Calculated properties

[HSE] diamond cubic elemental silicon, substitutional Se impurity (Se(Si)), charge state +2 (remark: from a small supercell, whose images affect the defect strongly): distance from Se to Si (the 4 nearest Si) = 2.50 Å, stretching force constant between Se and Si (the 4 nearest Si) = 3.0 eV/Å²
[HSE] 4H-carborundum, Se incorporated on the C sublattice (Se(C)), 4H polytype, +2 charge state at the carbon h site: distance from Se to Si (the 3 nearest Si) = 2.22 Å, stretching force constant between Se and Si (the 3 nearest Si) = 12.2 eV/Å², distance from Se to Si (the 4th nearest Si) = 2.24 Å, stretching force constant between Se and Si (the 4th nearest Si) = 10.9 eV/Å²
[GGA-PBEsol] zinc-blende GeSi in F-43m, Se on Ge's site, ordered model, charge +1, 1 unpaired electron (remark: from a small supercell, whose images affect the defect strongly): distance from Se to Si (the 3 nearest Si) = 2.53 Å, stretching force constant between Se and Si (the 3 nearest Si) = 2.1 eV/Å², distance from Se to Si (the 4th nearest Si) = 2.56 Å, stretching force constant between Se and Si (the 4th nearest Si) = 2.6 eV/Å²